(10-12) 2,5,8-triazido-s-heptazine surface (P6_3/m, #176); r2SCAN; γ_surf: 0.05 J m⁻²